First-principles data

pristine (111) facet of Rh, ordered monolayer of the thiol C11H24OS (R-SH → RS* + ½ H2, R = 11-hydroxyundecyl), 5.36 molecules per nm², 1 per cell / rev-vdW-DF2 (remark: this kind of calculation missed its lab check; such tilts were far too large) / chain tilt with respect to the substrate normal 2 °
bare Si0.5Ge0.5(100), with buckled dimers (p(2×2)), C atom (in C4H10Ga; bonded to 2 H, C and Ga; one of 2 alike) of reacted GaEt3 (split into C4H10Ga (on Ge) and C2H5 (on Si)), coverage 0.82 per nm² / r2SCAN ΔSCF on r2SCAN+rVV10 geometries (remark: its lab check passed, but had no case like this; one random arrangement of the alloy; other products may be lower) / EB(C 1s) (adsorbate-free surface E_vac = 0, calibrated to one experimental line) 288.79 eV
amorphous Ta2O5 bearing 4.7 OH groups per square nanometer, Cl atom (bonded to Ta of the surface; accepting an H bond from O) of reacted HCl (split into Cl (on Ta) and H (on O)), coverage 0.79 per nm² / HSE06 ΔSCF on r2SCAN+rVV10 geometries (remark: its lab check passed, but had no case like this; one small patch, and a learned potential made the glass; the surface is metastable, as it has a lower form; other products may be lower) / EB(Cl 2p3/2) (adsorbate-free surface E_vac = 0, calibrated to one experimental line) 202.91 eV
gas-phase silylation Cu(dmap)2 + Si2H6 → Cu(SiH3)(dmap) + SiH3OCH(CH2N(CH3)2)(CH3), dmap: 1-dimethylamino-2-propoxide / PBE0-D3(BJ)//ωB97X-D3(BJ) (remark: not checked against measurements) / ΔrH(298 K) 23.0 kJ mol⁻¹